Computed values

r2SCAN+U run on orthorhombic Mg1 Ni2 O4 (Pmmn, no. 59) finished: cell volume per atom = 10.0 Å^3/atom
r²SCAN run on tetragonal In5 Ir1 Zr1 (P4/mmm, no. 123) finished: resistivity–mean free path product along the worst axis = 27.3 ×10⁻¹⁶ Ω m²
r²SCAN run on BaAg4Cu3F12 (Im-3) finished: ρ = 5.50 g/cm3
r²SCAN run on Pd12Cu6Au (R-3) finished: electric field gradient (EFG) V_zz at copper nuclei = 0.56 ×10²¹ V/m², η of the EFG at Cu = 0.78, magnitude of C_Q(Cu) = 2.96 MHz, highest zero-field quadrupole resonance frequency of the Cu nuclei = 1.62 MHz
r²SCAN run on hexagonal Hf1 Nb3 S6 (P6322, no. 182) finished: Hf 5d PDOS at E_F (states/eV/Hf atom) = 1.88, Nb 4d PDOS at E_F (states/eV/Nb atom) = 0.40, S 3p PDOS at E_F (states/eV/S atom) = 0.049
r²SCAN run on Na2Cu2SnS4 (C2/m) finished: plasma frequency = 0.43 eV, v_F,rms = 2.27 ×10⁵ m/s, figure of merit ρ_0λ = 805 ×10⁻¹⁶ Ω m², smallest principal plasma frequency = 0.31 eV, ω_p,max = 0.48 eV, resistivity scaling figure of merit ρλ for the best axis = 498 ×10⁻¹⁶ Ω m²
r²SCAN run on CoPdCu (P4/nmm) finished: E_f = -0.02 eV per atom
r2SCAN+rVV10 run on monoclinic Mn1 Te8 Zr4 (C2/m, no. 12) finished: elastic tensor component C46 = -7.3 GPa
HSE06 run on rhombohedral Cr3 F12 Fr2 Li1 (R-3m, no. 166) finished: maximum absolute local magnetic moment on Cr (atomic-sphere integration) = 2.39 μ_B
r2SCAN + spin-orbit coupling run on monoclinic Ge1 S6 Sn3 (P21/m, no. 11) finished: valence-band spin splitting = 0.00 meV, valence-band linear Rashba/Dresselhaus spin-splitting coefficient = 0.00 eV Å, conduction-band spin splitting Δ_c = 0.00 meV, conduction-band spin-splitting coefficient α = 0.00 eV Å
r²SCAN run on orthorhombic Hf1 In4 Mg2 (Cmmm, no. 65) finished: shear elastic modulus = 31.9 GPa, tensile modulus = 81.3 GPa, Poisson ratio = 0.28, ρ = 6.78 g/cm3, bulk modulus under hydrostatic loading = 60.2 GPa, A^U = 0.31
r2SCAN+rVV10 run on monoclinic C7H8BrNO2 (P21/c, no. 14) finished: energy above the hull (EAH) = 167 meV/atom, atomization energy per atom = 4.81 eV per atom, ρ = 1.87 g/cm3